Simulation summary

tetragonal RaLaMgRuO<sub>6</sub> [No. 82] / DFT (r2SCAN) / volume per atom 13.0 Å^3/atom
tetragonal Y<sub>3</sub>Mg<sub>4</sub>Ag [No. 123] / DFT (r2SCAN) / first-neighbor distance r(Mg–Ag) 2.97 Å / first-neighbor distance r(Y–Mg) 3.26 Å